DFT results

PET-MAD-S 1.6 (machine-learned potential) gives monoclinic Ta₈CN₇ (Pm) a softest optical mode frequency at q = 0 (negative if unstable) of 54.82 cm⁻¹. MACE-MPA-0 (machine-learned potential) predicts that hexagonal NbTaN₂ (P6̄m2) has a softest optical mode frequency at q = 0 (negative if unstable) of 161.8 cm⁻¹. MACE-MPA-0 (machine-learned potential) gives Ti3AlSi (Pm-3m) a softest optical mode frequency at q = 0 (negative if unstable) of -145.5 cm⁻¹. MACE-MPA-0 (machine-learned potential) gives orthorhombic PtAgCuAl (Pmmm) a softest optical mode frequency at q = 0 (negative if unstable) of 94.55 cm⁻¹. MACE-MPA-0 (machine-learned potential) gives cubic SrTl (Pm3̄m) ((001)-plane biaxial strain: +2.4%) a softest optical mode frequency at q = 0 (negative if unstable) of 76.35 cm⁻¹. GGA-PBEsol gives trigonal CdHgTe₂ (P3m1) (at 1 GPa) a softest optical mode frequency at q = 0 (negative if unstable) of 19.82 cm⁻¹. PET-OMat-S (machine-learned potential) predicts that trigonal SbAlNP (P3m1) has a softest optical mode frequency at q = 0 (negative if unstable) of 110.1 cm⁻¹. PET-OMAD-S (machine-learned potential) predicts that tetragonal WCu (P4/mmm) (-3% equibiaxial strain in (001), other strain components zero) has a softest optical mode frequency at q = 0 (negative if unstable) of 161.2 cm⁻¹. GGA-PBEsol gives BaPbZr2O6 (Pmm2) (-1% biaxial strain in the (001) plane) a softest optical mode frequency at q = 0 (negative if unstable) of 47.75 cm⁻¹, an average ε∞ of 5.465 and a long-wavelength index of refraction (isotropic average) of 2.338. GGA-PBEsol predicts that CuAu-I-type Ga₂AsSb ((001)-plane biaxial strain: +3%) has a softest optical mode frequency at q = 0 (negative if unstable) of 60.36 cm⁻¹. MACE-MPA-0 (machine-learned potential) gives InNO4 (P3121) a softest optical mode frequency at q = 0 (negative if unstable) of 53.18 cm⁻¹. MACE-MPA-0 (machine-learned potential) predicts that FePI (Pmn21) (-2% uniaxial strain along [010]) (remark: doubtful: it relaxed to a cell whose proportions differ from the given one's by over 8%) has a softest optical mode frequency at q = 0 (negative if unstable) of 66.31 cm⁻¹. GGA-PBEsol gives hexagonal HgZn₂Te₃ (P6₃mc) a softest optical mode frequency at q = 0 (negative if unstable) of 17.45 cm⁻¹. vdW-DF-cx gives cubic perovskite SrTiO₃ a softest optical mode frequency at q = 0 (negative if unstable) of 18.85 cm⁻¹. rigid-ion Morse (force field) predicts that orthorhombic Sn₂GeSiO₈ (Pmmm) has a softest optical mode frequency at q = 0 (negative if unstable) of -217.6 cm⁻¹. PET-OMat-S+D3(BJ) (machine-learned potential) gives tetragonal MgZn₃O₄ (I4̄2m) ((100)-plane biaxial strain: -3%) a softest optical mode frequency at q = 0 (negative if unstable) of 134.0 cm⁻¹. rigid-ion Morse (force field) gives trigonal Mg₂SnO₄ (P3̄m1) a softest optical mode frequency at q = 0 (negative if unstable) of -143.8 cm⁻¹. PET-OMat-S (machine-learned potential) predicts that HfNbTi2Si4 (Pmmm) has a softest optical mode frequency at q = 0 (negative if unstable) of -73.86 cm⁻¹. PET-OMat-S (machine-learned potential) predicts that cubic AlP (-3% equibiaxial strain in (110), other strain components zero) has a softest optical mode frequency at q = 0 (negative if unstable) of 455.8 cm⁻¹. PBE+D3(BJ) gives InGa3TeSe3 (P3m1) a softest optical mode frequency at q = 0 (negative if unstable) of 18.57 cm⁻¹. vdW-DF-cx predicts that wurtzite LiBr (P63mc) has a softest optical mode frequency at q = 0 (negative if unstable) of 42.38 cm⁻¹. PBE+D3 predicts that hexagonal InGaTe₂ (P6̄m2) has a softest optical mode frequency at q = 0 (negative if unstable) of 30.34 cm⁻¹. GGA-PBEsol gives monoclinic Na₂Nb₄O₁₁ (C2/m) a softest optical mode frequency at q = 0 (negative if unstable) of 74.37 cm⁻¹. GGA-PBE gives tetragonal PtAl₂ (P4/mmm) a softest optical mode frequency at q = 0 (negative if unstable) of 131.4 cm⁻¹. GGA-PBEsol gives orthorhombic CoCuSi₂ (Pmc2₁) a softest optical mode frequency at q = 0 (negative if unstable) of 153.7 cm⁻¹. SevenNet-l3i5 (machine-learned potential) gives monoclinic Ga₄PAs₃ (Cm) a softest optical mode frequency at q = 0 (negative if unstable) of 67.33 cm⁻¹. rev-vdW-DF2 predicts that tetragonal Pb₂Si₃Ge₅ (I4̄m2) has a softest optical mode frequency at q = 0 (negative if unstable) of 29.15 cm⁻¹. GGA-PBE predicts that marcasite-type RuTe2 (Pnnm) (+2.4% uniaxial strain along [100]) has a softest optical mode frequency at q = 0 (negative if unstable) of 97.63 cm⁻¹. GGA-PBEsol predicts that purple gold (AuAl₂) (-0.8% [001] uniaxial strain) has a softest optical mode frequency at q = 0 (negative if unstable) of 229.3 cm⁻¹. MACE-MPA-0 (machine-learned potential) predicts that tetragonal Pb₂CGe (P4̄m2) has a softest optical mode frequency at q = 0 (negative if unstable) of 57.33 cm⁻¹. SevenNet-l3i5 (machine-learned potential) gives tetragonal YTaO₄ (P4̄m2) a softest optical mode frequency at q = 0 (negative if unstable) of -172.1 cm⁻¹. GGA-PBE gives AgPbLaTeO6 (F-43m) a softest optical mode frequency at q = 0 (negative if unstable) of -249.1 cm⁻¹.